Calculated properties

PdCoGeSi (space group Pmn21); PET-OMat-S (machine-learned potential); G_H 62.39 GPa; Young's modulus (Voigt–Reuss–Hill average) 164.6 GPa
CrReO₆ (space group P4mm); PET-OMAD-S (machine-learned potential); G_H 72.58 GPa; Young's modulus (Voigt–Reuss–Hill average) 180.2 GPa; elastic stiffness c11 336.0 GPa; elastic stiffness c12 157.4 GPa; elastic stiffness c13 81.63 GPa; elastic stiffness c33 78.10 GPa
ordered Ta₀.₆Nb₀.₄C (space group C2/m); PET-OMat-S (machine-learned potential); G_H 174.6 GPa; Young's modulus (Voigt–Reuss–Hill average) 439.1 GPa; Voigt-Reuss-Hill Poisson ratio ν_VRH 0.258; polycrystalline longitudinal elastic wave velocity v_l 6.797 km s⁻¹; speed of sound (shear waves, polycrystal) 3.884 km s⁻¹; Debye temperature from elastic wave velocities 572.3 K
HfWTa₂Si₄ (space group Pm); PET-OMat-S (machine-learned potential); G_H 96.64 GPa; Young's modulus (Voigt–Reuss–Hill average) 248.9 GPa; Voigt-Reuss-Hill Poisson ratio ν_VRH 0.288; polycrystalline longitudinal elastic wave velocity v_l 5.384 km s⁻¹; speed of sound (shear waves, polycrystal) 2.940 km s⁻¹; Debye temperature from elastic wave velocities 391.2 K
Ti₃SeS₂ (space group P6̄m2); PET-OMat-S (machine-learned potential); G_H 92.69 GPa; Young's modulus (Voigt–Reuss–Hill average) 223.4 GPa; elastic stiffness c11 203.3 GPa; elastic stiffness c12 68.80 GPa; elastic stiffness c13 78.66 GPa; elastic stiffness c33 298.2 GPa
K₄AgAuP₂ (space group Cm); PET-MAD-S 1.6 (machine-learned potential); G_H 11.32 GPa; Young's modulus (Voigt–Reuss–Hill average) 29.53 GPa; highest Gamma-point phonon wavenumber of the calculated cell 306.2 cm⁻¹; configurational energy relative to the ordered C2/m structure containing 100% unlike pairs 1.545 meV/atom
ThFe₄Al₈ (space group I4/mmm); r2SCAN (remark: doubtful); G_H 86.84 GPa; Young's modulus (Voigt–Reuss–Hill average) 208.8 GPa; elastic stiffness c11 273.1 GPa; elastic stiffness c12 27.95 GPa; elastic stiffness c13 44.22 GPa; elastic stiffness c33 272.7 GPa
SnGe2Si2 (space group Cm); GFN1-xTB (tight binding); G_H 32.07 GPa; Young's modulus (Voigt–Reuss–Hill average) 84.02 GPa; Voigt-Reuss-Hill Poisson ratio ν_VRH 0.310; Vickers hardness (empirical model) 4.842 GPa; polycrystalline longitudinal elastic wave velocity v_l 5.194 km s⁻¹; speed of sound (shear waves, polycrystal) 2.726 km s⁻¹